LDA predicts that magnesium cadmium zinc selenide (MgCdZnSe₃) in P6₃mc has a hole effective mass (harmonic mean over directions) of 0.299 m₀.

MS2 gives Mg₂Pb₃S₃Se₂ in R3m a hole effective mass (harmonic mean over directions) of 0.263 m₀.

r2SCAN+rVV10 predicts that PbBi₂TeSe₃ in P2/m has a hole effective mass (harmonic mean over directions) of 0.224 m₀ and an excess enthalpy over a mechanical mixture of R3̄m PbBi₂Te₄ and R3̄m PbBi₂Se₄ of -8.986 meV/atom.

WC gives Na2CdSTe in P3m1 a hole effective mass (harmonic mean over directions) of 0.297 m₀.

r2SCAN+SOC gives Cs₅F₄Cl in C2/m (remark: doubtful) a hole effective mass (harmonic mean over directions) of 4.953 m₀.

r²SCAN predicts that SrAs₂S₆ in P3̄1m (remark: doubtful) has a hole effective mass (harmonic mean over directions) of 1.724 m₀.

OFR2 predicts that Pb₄Sn₂Te₃Se₃ in C2/m (remark: doubtful: the gap is so narrow that the bands may be inverted) has a hole effective mass (harmonic mean over directions) of 0.113 m₀.

rev-vdW-DF2 predicts that 1T-HfSe₂ in P3̄m1 has a hole effective mass (harmonic mean over directions) of 0.280 m₀.

r²SCAN gives francium rubidium hydride (FrRb₄H₅) in Immm (remark: doubtful) a hole effective mass (harmonic mean over directions) of 0.879 m₀.

rVV10 gives Te₂As₂Se in R3̄m (remark: doubtful: the gap is so narrow that the bands may be inverted) a hole effective mass (harmonic mean over directions) of 0.147 m₀.

r²SCAN gives In₃Ga₃P₂As₄ in Pm a hole effective mass (harmonic mean over directions) of 0.105 m₀, a Voigt–Reuss–Hill shear modulus of 38.49 GPa, a VRH-averaged elastic modulus E of 97.18 GPa, an excess enthalpy over a mechanical mixture of Pm In₃PAs₂ and Pm Ga₃PAs₂ of 25.74 meV/atom, a Poisson's ratio (Voigt–Reuss–Hill average) of 0.262 and an empirical-model Hv of 5.813 GPa.

LDA+SOC predicts that SiSe2 in P-4m2 (remark: doubtful) has a hole effective mass (harmonic mean over directions) of 0.700 m₀.

r²SCAN predicts that NaBeP in P4/nmm has a hole effective mass (harmonic mean over directions) of 0.385 m₀.

r²SCAN gives K₃Na₃AsP₂H₃ in R3 a hole effective mass (harmonic mean over directions) of 1.022 m₀, a Voigt–Reuss–Hill shear modulus of 9.23 GPa, a VRH-averaged elastic modulus E of 23.76 GPa, an ω_max(Γ) of the simulation cell of 2242 cm-1, a Poisson's ratio (Voigt–Reuss–Hill average) of 0.287 and a longitudinal wave velocity of the polycrystalline aggregate of 4.009 km/s.

r²SCAN predicts that Y₄N₂Te₃ in C2/m has a hole effective mass (harmonic mean over directions) of 0.339 m₀.

mBJ gives Rh₄P₄Se₃S in R3 a hole effective mass (harmonic mean over directions) of 0.409 m₀ and a median photon energy hν for optical transitions of 3.645 eV.

r²SCAN gives Al₂Ga₃P₂As₃ in Cm a hole effective mass (harmonic mean over directions) of 0.329 m₀ and an excess enthalpy over a mechanical mixture of Imm2 Al₅P₂As₃ and Imm2 Ga₅P₂As₃ of 1.224 meV/atom.

r2SCAN+rVV10 gives SrGe₂I₆ in C2/m (remark: doubtful) a hole effective mass (harmonic mean over directions) of 1.189 m₀.

GGA-PBEsol gives SnO2 in I41/amd (remark: doubtful) a hole effective mass (harmonic mean over directions) of 3.081 m₀.

BEEF-vdW predicts that sodium actinium lead sulfide (NaAcPb₂S₄) in I4/mmm has a hole effective mass (harmonic mean over directions) of 0.177 m₀.

revTPSS gives Mg₂TiSiN₄ in Pmn2₁ a hole effective mass (harmonic mean over directions) of 1.310 m₀.

r2SCAN+rVV10+SOC gives a two-dimensional (2D) nanosheet of Ge₂SnF₈ in C2/m (1 layer thick) a hole effective mass (harmonic mean over directions) of 2.539 m₀.

LAK predicts that intermetallic NaSrBi in P6̄2m has a hole effective mass (harmonic mean over directions) of 0.150 m₀.

LDA gives Hf₃ZrS₂Se₆ in Pm a hole effective mass (harmonic mean over directions) of 0.248 m₀.

r²SCAN gives cesium lanthanum lead fluoride (CsLaPbF₆) in P321 (remark: doubtful) a hole effective mass (harmonic mean over directions) of 4.130 m₀.

rVV10 predicts that Ge₃Cl₈ in P2₁/c has a hole effective mass (harmonic mean over directions) of 1.578 m₀, a Voigt–Reuss–Hill shear modulus of 8.88 GPa, a VRH-averaged elastic modulus E of 23.16 GPa, an ω_max(Γ) of the simulation cell of 304.6 cm-1 and a Poisson's ratio (Voigt–Reuss–Hill average) of 0.304.

r²SCAN gives zinc hafnium oxide (ZnHfO₃) in R3̄ (remark: doubtful) a hole effective mass (harmonic mean over directions) of 1.613 m₀.

rMS-RPBEl predicts that cesium palladium telluride (Cs₂PdTe₂) in Immm has a hole effective mass (harmonic mean over directions) of 0.790 m₀.

GGA-PBEsol gives indium gallium aluminum phosphide (InGa₃AlP₅) in Cm a hole effective mass (harmonic mean over directions) of 0.386 m₀, a Voigt–Reuss–Hill shear modulus of 46.20 GPa, a VRH-averaged elastic modulus E of 116.5 GPa, a Poisson's ratio (Voigt–Reuss–Hill average) of 0.260 and an empirical-model Hv of 6.976 GPa.

rSCAN gives Ba₃As₂S₈ in P3̄m1 a hole effective mass (harmonic mean over directions) of 0.778 m₀ and a median photon energy hν for optical transitions of 6.463 eV.

r2SCAN+D3(BJ) gives a sheet of Bi2Sb2S3Se3 in Pmc21 (1 layer) a hole effective mass (harmonic mean over directions) of 1.046 m₀.

HSE gives Cs₄SeSO₆ in P3m1 (remark: doubtful) a hole effective mass (harmonic mean over directions) of 3.718 m₀.